First-principles data

formula; symmetry; theory; result
CuIrMgZn; #47; r2SCAN; "stiffness matrix element C11 191 GPa; stiffness matrix element C12 140 GPa; stiffness matrix element C13 116 GPa; stiffness matrix element C22 211 GPa; stiffness matrix element C23 108 GPa; stiffness matrix element C33 212 GPa"
PS₄V; #12; r²SCAN+rVV10 shifted to the HSE06 gap; "refractive index n_b at 589 nm 3.36; index of refraction at 589 nm approximately perpendicular to the bc-plane 2.71; refractive index at 589 nm at 5° to the c axis 4.79"
N₃ScW; #11; r2SCAN; energy offset between the first and second valence bands 0.32 eV
C34H28S2; P-1; r²SCAN+rVV10; "average QTAIM atomic volume of C 10.5 Å^3; average QTAIM atomic volume of H 6.7 Å^3; average QTAIM atomic volume of S 25.8 Å^3"